Calculated properties

Q: What does optB88-vdW on rev-vdW-DF2 geometries give for an ordered monolayer of the alcohol C12H26O (R-OH → RO* + ½ H2, R = dodecyl) on adsorbate-free Al(111) surface (molecular coverage 3.63 nm⁻², 1 per periodic cell) (remark: not checked against measurements; noisy by about 0.05 eV)?
A: The WF of the uncoated surface is 4.23 eV.

Q: What does BEEF-vdW on rev-vdW-DF2 geometries give for an ordered monolayer of the thiol C7H8S (R-SH → RS* + ½ H2, R = benzyl) on bare Ta(110) (4.35 molecules per nm², 2 per cell) (remark: not checked against measurements)?
A: The WF of the uncoated surface is 5.01 eV.